Calculated properties

compound & space group & theory & average electron effective mass [m0] \\
\hline
HfSi2C3 & Imm2 & GGA-PBEsol & 0.31 \\